{"formula": "a single Sn adatom on bare GaAs(110)", "case": "unreacted with the surface", "xc": "rev-vdW-DF2", "remark": "the same calculation in r2SCAN+rVV10 missed its lab check; the program warned about an electronic state", "binding energy against the free atom (positive if bound) [eV]": 2.68}
{"formula": "the gas-phase ion-pair formation e⁻ + Pt(MeCp)Me → PtMe⁻ + MeCp⁺ + e⁻", "xc": "CCSD(T)//ωB97X-D3(BJ)", "remark": "not checked against measurements; a ground state's spin is unsure", "thermochemical threshold energy at 0 K [eV]": 9.08}
{"formula": "clean monoclinic HfO2(001) slab", "case": "Cl atom (bonded to Ti, and to 2 Hf of the surface) of intact adsorbed TiCl4, 0.95 nm⁻² coverage", "xc": "r²SCAN ΔSCF on r²SCAN+rVV10 geometries", "remark": "not checked against measurements; the surface is metastable, as it has a lower form; at best metastable, as a reacted form is lower", "core-level Cl 2p3/2 binding-energy shift (relative to Cl bonded to Ti in gaseous TiCl4) [eV]": -1.11, "initial-state part of the Cl 2p3/2 shift (relative to Cl bonded to Ti in gaseous TiCl4) [eV]": 0.04, "final-state (screening) part of the Cl 2p3/2 shift (relative to Cl bonded to Ti in gaseous TiCl4) [eV]": -1.15}
{"formula": "HMe-amd adsorbed on Al-terminated NiAl(100)", "case": "HMe-amd: N,N'-dimethylacetamidine", "xc": "detailed balance with unit sticking on optB88-vdW//rev-vdW-DF2", "remark": "the same calculation in rev-vdW-DF2 missed its lab check on binding energies", "log10 of the desorption rate constant in s⁻¹ (200 °C)": -14.1, "log10 of the desorption rate constant in s⁻¹ (300 °C)": -8.1, "log10 of the desorption rate constant in s⁻¹ (400 °C)": -4.0}
{"formula": "amorphous multicomponent oxide with In, Ga and Zn cations in a mole ratio of 2:3:1", "case": "Ga atom (bonded to 5 O; 3.54 Å from the defect) at an O vacancy holding one H (charge +1; as H on metal; the missing O was bonded to 1 In, 2 Ga and 1 Zn; nearest metals Ga at 2.0 Å, Zn at 2.1 Å, In at 2.3 Å, Ga at 2.4 Å and Ga at 3.4 Å)", "xc": "LAK on r²SCAN geometries", "remark": "such values missed their lab check; a learned potential made the glass; includes a lasting rearrangement of the glass", "quadrupole coupling C_Q of ⁷¹Ga [MHz]": -7.1}
{"formula": "interstitial H in amorphous In-Ga-Sn-Zn oxide (In:Ga:Sn:Zn = 2:1:1:2)", "case": "145-atom sample no. 5", "xc": "HSE06 (relaxed in HSE06) + transition-state theory with r²SCAN prefactors", "remark": "a learned potential made the glass; the activation energy is too high, to judge by measurements on In-Ga-Zn oxides", "log10 of the defect's diffusivity in cm²/s (charge +1, at 100 °C)": -18.5, "log10 of the defect's diffusivity in cm²/s (charge +1, at 200 °C)": -14.8, "log10 of the defect's diffusivity in cm²/s (charge +1, at 300 °C)": -12.3, "log10 of the defect's diffusivity in cm²/s (charge +1, at 400 °C)": -10.6}
{"formula": "rutile GeO2", "sg": "P4_2/mnm", "case": "Co at the Ge position (Co_Ge), charge -2, spin 3/2, about D2h symmetry, nucleus: Co with 6 O at 2.01 Å, part of the defect and with the most spin", "xc": "r²SCAN on HSE06 geometries", "remark": "not checked against measurements", "quadrupole coupling eQVzz/h of ⁵⁹Co [MHz]": -130}
{"formula": "reaction Ru(tmm)(CO)3* → Ru(CH2C(CH)CH2)(CO)3* + H* on Ru(0001) precovered with 7.5 CO per nm²", "case": "1.59 nm² cell, tmm: trimethylenemethane", "xc": "r²SCAN+rVV10//rev-vdW-DF2", "remark": "the same calculation in rev-vdW-DF2 missed its lab check on clean surfaces' barriers", "activation barrier from the adsorbed reactant [eV]": 0.45, "energy of the transition state relative to the gas-phase reactant [eV]": -2.76, "energy of the transition state less that on the clean surface, both relative to the gas [eV]": 0.85}